1. SrHfP2 [R3m], (11-20)-oriented surface, d_slab = 9.6 Å: HISS (remark: doubtful: it includes the strain energy of another functional's geometry) surface energy σ 1.07 J m-2